The reaction O-H* + BH3 → O-BH2* + H2 (first ligand exchange) on α-cristobalite SiO2(101) with 4.9 single silanols per nm² (1.63 nm² cell) was studied in transition-state theory on RPBE//r²SCAN+rVV10 (remark: r2SCAN+rVV10 missed its lab check on barriers), where its log10 of the reaction rate per free site (s⁻¹) from the gas phase at 1 Torr and 100 °C equals -6.0, its log10 of the reaction rate per free site (s⁻¹) from the gas phase at 1 Torr and 200 °C equals -4.5, its log10 of the reaction rate per free site (s⁻¹) from the gas phase at 1 Torr and 300 °C equals -3.6, its log10 of the reaction rate per free site (s⁻¹) from the gas phase at 1 Torr and 400 °C equals -2.9, its log10 of the rate constant (s⁻¹) for reaction from the adsorbed state at 100 °C equals -0.4 and its log10 of the rate constant (s⁻¹) for reaction from the adsorbed state at 200 °C equals 2.1.